Computed values

formula, space group, case, theory, remark, result, measured
trigonal Te, P3₁21, -, r2SCAN, -, B_0 16 GPa, "bulk modulus 23 GPa (298 K, isothermal)"
trigonal In₂Rh₂Sn, P3̄m1, -, optB86b-vdW, -, average volume per atom 19.2 Å³ per atom, -
TiZn2Ga, P4/mmm, on the lattice of VZn2Ga, HSE06, without LO-TO splitting, highest optical phonon frequency at Γ 314 1/cm, -
cubic ordered InP₀.₇₅As₀.₂₅, P4̄3m, -, GFN1-xTB (tight binding), -, average volume per atom 26.9 Å³ per atom, -
tetragonal AlBGa₂N₄, P4̄2m, -, HSE06, -, calculated energy band gap 4.29 eV, -
stannite-type Cu₂Se₄SnZn, -, "biaxially strained by +2% in the (110) plane, cell otherwise fixed", r2SCAN+D3(BJ), -, energy relative to the unstrained structure 8.440 meV/atom; mean in-plane normal stress in the tension-positive convention 2.857 GPa, -
rhombohedral CsLaS₂, R3m, -, r2SCAN, -, "lowest q = 0 optical phonon frequency ν_opt (minus sign if imaginary) 51.06 1/cm; average lattice thermal conductivity at 300 K 2.712 W m-1 K-1; phonon thermal conductivity κ_ph in the plane normal to c at 300 K 3.323 W m-1 K-1; c-axis κ_lat at 300 K 1.491 W m-1 K-1; mean phonon thermal conductivity κ_ph at 300 K, excluding phonon-isotope scattering 2.716 W m-1 K-1", -
HfTi3Pd2, P4mm, -, OFR2, doubtful: it includes the strain energy of another functional's geometry, formation energy -0.45 eV atom⁻¹, -
MgAlPSe, R3m, -, PBEsol, -, elastic modulus C13 38.18 GPa; elastic modulus C33 121.9 GPa; elastic modulus C44 19.36 GPa; ν_H 0.319; polycrystalline longitudinal sound velocity 5.865 km/s; S-wave velocity of the polycrystalline material 3.023 km/s, -
tetragonal Cu₂Pt₃W, P4/mmm, -, r2SCAN, doubtful, resistivity ρ at 300 K 12.8 micro-ohm cm, -
ZrTiGe2O8, Immm, at 5 GPa, PET-OMat-S (machine-learned potential), without LO-TO splitting, highest optical phonon frequency at Γ 808 1/cm, -
orthorhombic CGe₂N₄, Aea2, lattice fixed to that of Si₂CN₄, r2SCAN, -, lowest q = 0 optical phonon frequency ν_opt (minus sign if imaginary) 74.91 1/cm; average high-frequency dielectric constant 3.841; directionally averaged long-wavelength refractive index 1.960, -
rhombohedral La₂MgO₆Si, R3̄, -, BEEF-vdW, -, hole eff. mass (directional harmonic avg.) 1.824 m₀, -
FeTaF6, Fm-3m, -, TM, -, DOS near E_F (about ±0.2 eV) 0.607 states/eV per atom; spin polarization around the Fermi energy -100 %; largest atomic spin magnetic moment 3.472 μB, -
tetragonal ordered Al₀.₅Ga₀.₅Te, P4/mmm, -, r2SCAN, -, DOS near E_F (about ±0.4 eV) 0.347 states/eV per atom; highest Gamma-point phonon wavenumber of the calculated cell 146.6 1/cm, -
cubic BaKO₆WY, F4̄3m, -, r2SCAN, doubtful, hole eff. mass (directional harmonic avg.) 1.679 m₀, -